monoclinic Ni4WTa3B4 (space group Pm) by Meep, on r²SCAN → photomask dense-line image contrast 95.8 %, mask-induced best-focus difference between two pitches 5.4 nm
orthorhombic Ir2NbB2 (space group Imm2) by Meep, on r²SCAN → photomask dense-line image contrast 96.2 %, mask-induced best-focus difference between two pitches 5.2 nm
orthorhombic Zn3Ir3TiHf2 (space group Cmcm) by Meep, on r²SCAN → photomask dense-line image contrast 93.8 %, mask-induced best-focus difference between two pitches 8.0 nm
tetragonal Nb4Ta9O10 (space group P4/mmm) by Meep, on r²SCAN → photomask dense-line image contrast 95.3 %, mask-induced best-focus difference between two pitches 6.9 nm
orthorhombic Ir2PrSi2 (space group Pnma) by Meep, on r²SCAN → photomask dense-line image contrast 96.1 %, mask-induced best-focus difference between two pitches 6.2 nm
cubic TaHfC2 (space group Fd-3m) by Meep, on r²SCAN → photomask dense-line image contrast 96.7 %, mask-induced best-focus difference between two pitches 5.1 nm
tetragonal Nb4Ta6O7 (space group I4/mmm) by Meep, on r²SCAN → photomask dense-line image contrast 94.4 %, mask-induced best-focus difference between two pitches 6.9 nm
orthorhombic CuTaSi (space group Pnma) by Meep, on r²SCAN → photomask dense-line image contrast 95.3 %, mask-induced best-focus difference between two pitches 5.4 nm